DFT results

| compound | symmetry | system | theory | remark | highest spin magnetic moment among all atomic sites [μB] |
|---|---|---|---|---|---|
| Al4VO7 | Cmcm, No. 63 | - | DFT (PBEsol) | - | 2.275 |
| IrRbPoO6 | P312, No. 149 | - | r2SCAN meta-GGA | - | 0.992 |
| HfTiVSe6 | Cm | sheet, 2 layers | HISS | - | 1.825 |
| Mn3TeO8 | P2, No. 3 | - | HSE06 hybrid DFT | - | 3.536 |
| FeEuO3 | Pnma, No. 62 | (100) face, 10.7 Å thin film | HSE06 hybrid DFT | not the ground state | 6.113 |
| Cu2USr2S5 | C2/m, No. 12 | - | HSE12 | - | 1.877 |
| BaRh2F12 | P-1 | - | DFT-LDA | - | 1.054 |
| full-Heusler AuBa2Sb | - | neutral Au on the Sb site, calculated in a cell of 32 atoms | CAM-B3LYP | - | 0.020 |
| wurtzite AlN | P63mc | Nb substituting for Al, 1 in 24 | r2SCAN50 | doubtful: differences from other cells or methods may come from unequal k-meshes, smearings or other settings | 1.065 |
| stannite-type InMn2CuSe4 | - | - | DFT (PBEsol) | - | 4.000 |
| wolframite-type MoNiO4 | P2/c, No. 13 | Ta replacing Mo, 1 in every 4 substituted | AM05 | - | 1.391 |
| MnCa2Br6 | - | 2D sheet | DFT (PBEsol) | - | 4.496 |